Simulation summary

Task: estimate the an optimally tuned hybrid (PBE-based) result for K<sub>2</sub>Sb<sub>4</sub>O<sub>11</sub> [C2/m].
Answer: tuned short-range exact-exchange mixing parameter 26.2 % and mean-square spread of the Wannier orbital chosen for optimal tuning 0.91 Å²

Task: estimate the r2SCAN result for Hf3InN [Pm-3m].
Answer: ρ<sub>calc</sub> 12.50 g/cc, energy above the lowest-energy combination of other phases 165 meV atom⁻¹, atomisation energy per atom 6.05 eV atom⁻¹ and total density of states (TDOS) at E<sub>F</sub> 0.57 per eV per atom

Q: What does a learned potential, on slabs that it relaxed and DFT didn't give for Ba<sub>3</sub>Ta<sub>2</sub>S<sub>7</sub> [I4/mmm] (face: (0 0 1))?
A: The weighted surface energy ⟨γ⟩ from the Wulff construction (slabs optimised with an ML potential, not with DFT) is 0.61 J/m², the area fraction of the dominant facet family in the Wulff shape (MLIP-relaxed slabs, no DFT relaxation) is 41 %, the flatness of the Wulff polyhedron based on surface slabs relaxed only with a machine-learned force field is 1.35, the equilibrium morphology elongation (slabs optimised with an ML potential, not with DFT) is 1, the Wulff shape sphericity (MLIP-relaxed slabs, no DFT relaxation) is 0.87 and the relative area of the {001} form in the equilibrium morphology (slabs optimised with a machine-learning force field, not by DFT) is 41.5 %.

Q: What does r2SCAN give for LaFeGe3 [I4mm]?
A: The ΔH<sub>f</sub> is -0.45 eV atom⁻¹.

Q: What does r²SCAN, against HSE06's band edges give for Zr substituting for vanadium in zircon scandium orthovanadate?
A: The donor level below the CBM is 2.75 eV, the E<sub>A</sub> − E<sub>V</sub> is 1.42 eV and the trap depth of the deepest defect level, relative to the nearest band edge is 1.42 eV.

Q: What does r2SCAN give for the (01-2) surface of Be8Sn7SiAs12P4 [P1] (remark: may be polar)?
A: The surface energy γ is 0.91 J/m².

Task: estimate the r2SCAN result for a (11-21)-oriented surface of Y<sub>5</sub>Ga<sub>3</sub> [P6<sub>3</sub>/mcm].
Answer: surface energy γ 1.19 J/m²

Q: What does r2SCAN give for a (100)-oriented surface of NdCoSi<sub>2</sub> [Cmcm] (non-spin-polarized)?
A: The surface energy γ is 1.68 J/m².

Task: estimate the r²SCAN+rVV10 result for MgGa<sub>2</sub>Te<sub>2</sub>Se<sub>2</sub> [C2].
Answer: bulk modulus B<sub>0</sub> 36 GPa

Task: estimate the r2SCAN result for Hf<sub>3</sub>ZrN [Pmn2<sub>1</sub>].
Answer: bulk modulus B<sub>0</sub> 137 GPa

Task: estimate the r²SCAN+rVV10 result for a (3-1-21)-oriented surface of Chevrel Mo<sub>3</sub>Se<sub>4</sub>.
Answer: WF 5.36 eV

Task: estimate the r2SCAN result for a (10-11)-oriented surface of Hf<sub>2</sub>AlC MAX phase [P6<sub>3</sub>/mmc].
Answer: surface energy γ 2.17 J/m²